DFT results

compound & case & theory & remark & result \\
\hline
glassy In2O3 & In atom (bonded to 5 O; 3.10 Å from the defect) at interstitial H (charge +1; as a hydroxyl; nearest metals In at 2.6 Å, In at 2.6 Å, In at 2.7 Å, In at 3.1 Å and In at 3.3 Å) & HSE06 on r2SCAN geometries & such values missed their lab check, which had only other elements; a learned potential made the glass & ¹¹⁵In quadrupolar coupling constant C_Q 194 MHz \\
amorphous InGaZnO4 with a low mass density of 5.53 g cm⁻³ & In atom (bonded to 6 O; to 5 O without the defect; 2.68 Å from the defect) at interstitial H (charge +1; as a hydroxyl; nearest metals In at 2.6 Å, In at 2.6 Å, In at 2.7 Å, Ga at 2.8 Å and Ga at 2.8 Å) & LAK on r2SCAN geometries & such values missed their lab check, which had only other elements; a learned potential made the glass; includes a lasting rearrangement of the glass & ¹¹⁵In quadrupolar coupling constant C_Q -236 MHz \\
amorphous multicomponent oxide with In, Ga and Zn cations in a mole ratio of 2:1:1 & In atom (neighbours O at 2.06, 2.08, 2.11 and 2.32 Å; H at 1.85 Å; nearest metal Ga at 3.14 Å; 1.84 Å from the defect) at an O vacancy holding one H (charge -1; as H on metal; the missing O was bonded to 4 In; nearest metals In at 1.9 Å, In at 2.4 Å, In at 2.7 Å, In at 2.9 Å and In at 3.5 Å) & HSE06 on r2SCAN geometries & such values missed their lab check, which had only other elements; a learned potential made the glass; it may ionize in a larger cell; metals trap two of the electrons, and in HSE06 such forms are almost never as stable as charge +1 & ¹¹⁵In quadrupolar coupling constant C_Q -165 MHz; quadrupolar asymmetry 0.55 \\
In-Ga-O in the amorphous phase (In:Ga at. ratio 3:1) & In atom (bonded to 5 O and 1 H; to 5 O without the defect; 2.00 Å from the defect) at interstitial H (charge -1; as H on metal; nearest metals In at 1.8 Å, In at 2.0 Å, Ga at 2.8 Å, In at 3.0 Å and Ga at 3.7 Å) & HSE06 on r2SCAN geometries & such values missed their lab check, which had only other elements; a learned potential made the glass; usually not the lowest form at this charge & ¹¹⁵In quadrupolar coupling constant C_Q 290 MHz \\
amorphous multicomponent oxide with In, Ga and Zn cations in a mole ratio of 10:1:1 & In atom (bonded to 5 O; to 6 O without the defect; 2.53 Å from the defect) at interstitial H (charge -1; as a hydroxyl; nearest metals In at 2.5 Å, In at 2.8 Å, In at 2.8 Å, Ga at 2.8 Å and Zn at 2.9 Å) & r2SCAN meta-GGA & such values missed their lab check, which had only other elements; a learned potential made the glass; it may ionize in a larger cell; metals trap two of the electrons, and in HSE06 such forms are almost never as stable as charge +1; includes a lasting rearrangement of the glass; the sign means little, as η is near 1 & ¹¹⁵In quadrupolar coupling constant C_Q -278 MHz; quadrupolar asymmetry 0.99 \\
amorphous multicomponent oxide with In, Ga and Zn cations in a mole ratio of 4:2:3 & In atom (bonded to 6 O; 3.52 Å from the defect) at interstitial H (charge -1; as a hydroxyl; nearest metals Zn at 2.4 Å, Ga at 2.5 Å, Zn at 3.0 Å, In at 3.2 Å and Ga at 3.3 Å) & r2SCAN meta-GGA & such values missed their lab check, which had only other elements; a learned potential made the glass; it may ionize in a larger cell; metals trap two of the electrons, and in HSE06 such forms are almost never as stable as charge +1; includes a lasting rearrangement of the glass & ¹¹⁵In quadrupolar coupling constant C_Q -340 MHz; quadrupolar asymmetry 0.66 \\
amorphous multicomponent oxide with In, Ga and Zn cations in a mole ratio of 1:2:1 & In atom (bonded to 5 O and 1 H; to 6 O without the defect; 2.02 Å from the defect) at an O vacancy holding one H (charge +1; as H on metal; the missing O was bonded to 1 In, 2 Ga and 1 Zn; nearest metals Ga at 1.8 Å, In at 2.0 Å, Ga at 2.5 Å, Zn at 2.6 Å and Ga at 3.7 Å) & HSE06 on r2SCAN geometries & such values missed their lab check, which had only other elements; a learned potential made the glass & ¹¹⁵In quadrupolar coupling constant C_Q 97 MHz \\
In-Zn-O in the amorphous phase (In:Zn at. ratio 2:1) & In atom (bonded to 5 O; 3.75 Å from the defect) at interstitial H (charge -1; as H on metal; nearest metals In at 1.9 Å, In at 2.1 Å, In at 3.6 Å, In at 3.7 Å and In at 3.8 Å) & r2SCAN meta-GGA & such values missed their lab check, which had only other elements; a learned potential made the glass; usually not the lowest form at this charge & ¹¹⁵In quadrupolar coupling constant C_Q -294 MHz; quadrupolar asymmetry 0.34 \\
amorphous multicomponent oxide with In, Ga and Zn cations in a mole ratio of 3:1:1 & In atom (bonded to 5 O; 2.92 Å from the defect) at interstitial H (charge -1; as H on metal; nearest metals In at 1.9 Å, In at 2.1 Å, In at 2.9 Å, In at 3.2 Å and In at 3.7 Å) & LAK on r2SCAN geometries & such values missed their lab check, which had only other elements; a learned potential made the glass; usually not the lowest form at this charge; includes a lasting rearrangement of the glass & ¹¹⁵In quadrupolar coupling constant C_Q 157 MHz \\
In-Ga-O in the amorphous phase (In:Ga at. ratio 2:1) & In atom (bonded to 6 O at 2.10 to 2.45 Å), defect-free, melt-quenched sample 2 & r2SCAN with semicore states & such values missed their lab check, which had only other elements; a learned potential made the glass & ¹¹⁵In quadrupolar coupling constant C_Q -193 MHz \\
amorphous In-Zn oxide (In:Zn = 1:1) & In atom (bonded to 6 O; 3.90 Å from the defect) at interstitial H (charge -1; as H on metal; nearest metals In at 1.8 Å, Zn at 2.3 Å, Zn at 2.7 Å, Zn at 2.9 Å and Zn at 3.0 Å) & HSE06 on r2SCAN geometries & such values missed their lab check, which had only other elements; a learned potential made the glass; usually not the lowest form at this charge; includes a lasting rearrangement of the glass & ¹¹⁵In quadrupolar coupling constant C_Q -372 MHz \\
amorphous In-Ga oxide (In:Ga = 1:1) & In atom (bonded to 5 O at 2.09 to 2.17 Å), defect-free, quenched sample 4 & LAK on r2SCAN geometries & such values missed their lab check, which had only other elements; a learned potential made the glass & ¹¹⁵In quadrupolar coupling constant C_Q 250 MHz \\
In-Zn-O in the amorphous phase (In:Zn at. ratio 5:1) & In atom (bonded to 6 O; 3.69 Å from the defect) at interstitial H (charge -1; as H on metal; nearest metals In at 2.0 Å, In at 2.0 Å, In at 2.7 Å, In at 3.1 Å and In at 3.2 Å) & r2SCAN meta-GGA & such values missed their lab check, which had only other elements; a learned potential made the glass; usually not the lowest form at this charge; includes a lasting rearrangement of the glass; the sign means little, as η is near 1 & ¹¹⁵In quadrupolar coupling constant C_Q -120 MHz; quadrupolar asymmetry 0.93 \\
amorphous In-Ga-Zn oxide (In:Ga:Zn = 1:1:4) & In atom (bonded to 5 O at 1.99 to 2.41 Å), defect-free, quenched sample 3 & HSE06 on r2SCAN geometries & such values missed their lab check, which had only other elements; a learned potential made the glass; the sign means little, as η is near 1 & ¹¹⁵In quadrupolar coupling constant C_Q 348 MHz \\
In-Zn-O in the amorphous phase (In:Zn at. ratio 1:5) & In atom (bonded to 6 O; 3.60 Å from the defect) at an O vacancy (charge +2; the missing O was bonded to 4 Zn; nearest metals Zn at 1.9 Å, Zn at 2.3 Å, Zn at 2.3 Å, Zn at 2.6 Å and Zn at 3.1 Å) & HSE06 on r2SCAN geometries & such values missed their lab check, which had only other elements; a learned potential made the glass & ¹¹⁵In quadrupolar coupling constant C_Q 112 MHz \\
amorphous In-Ga-Zn oxide (In:Ga:Zn = 3:1:2) & In atom (bonded to 6 O at 2.07 to 2.58 Å), defect-free, quenched sample 6 & LAK on r2SCAN geometries & such values missed their lab check, which had only other elements; a learned potential made the glass & ¹¹⁵In quadrupolar coupling constant C_Q 357 MHz \\